monoclinic Cu3Au2Sn intermetallic [C2] was studied in r²SCAN, where its D_calc equals 12.67 g/cm3, its mean NN distance equals 2.645 Å, its b-axis length equals 4.649 Å, its lattice constant c equals 5.310 Å, its conventional unit cell angle β equals 123.2 deg and its Au–neighbour distance averaged over the 12 closest atoms equals 2.821 Å. A neutral Rh antisite on the Yb site in C15 YbRh2 (supercell of 24 atoms) was studied in r²SCAN (remark: 4f moments left out), where its DOS near EF (about ±0.4 eV) equals 1.047 states/eV per atom, its spin polarization P close to the Fermi level equals -10.19 % and its largest atomic spin magnetic moment equals 0.977 μ_B. The (001) surface of orthorhombic W2Cr intermetallic [Cmcm] (film 4.3 angstroms in thickness) was studied in MS-PBEl (remark: doubtful: it includes the strain energy of another functional's geometry), where its γ_surf equals 3.30 J/m2. tetragonal Ta2Pt intermetallic [I4/mcm] was studied in r²SCAN, where its DOS near EF (about ±0.4 eV) equals 0.685 states/eV per atom. Within N12-SX, cubic PtSbAs [P213] is found to have a calculated energy band gap of 0.60 eV. Within HSE06, tetragonal La2TiN2TeS [I4mm] is found to have a mixing enthalpy with respect to I4/mmm La2TiN2S2 and I4/mmm La2TiN2Te2 of 7.205 meV/atom. Within PBEsol, orthorhombic Sc4BiTeS2 [Pmmm] is found to have a DOS near EF (about ±0.4 eV) of 0.588 states/eV per atom. Within SevenNet-l3i5 (machine-learned potential), the (100) surface of Sn2Te5 [C2/m] (17.5 Å film) is found to have a γ_surf of 0.11 J/m2. The (11-20) surface of hexagonal CrN2 (chromium nitride) [P-6m2] (film 6.7 angstroms in thickness) was studied in r²SCAN (remark: doubtful), where its largest atomic spin magnetic moment equals 2.447 μ_B. Within HSE06, hexagonal FeCN2(11-20) [P63/mmc] (film 4.6 angstroms in thickness) (remark: not the ground state; doubtful) is found to have a CBM depth below vacuum of 3.24 eV. The (100) surface of tetragonal HfTaAu intermetallic [P4/nmm] (film 10.3 angstroms in thickness) was studied in PBEsol, where its calculated energy band gap equals 0.00 eV. Within r2SCAN+SOC, monoclinic Ru2Rh3Pt2 intermetallic [C2/m] is found to have a DOS near EF (about ±0.4 eV) of 1.182 states/eV per atom.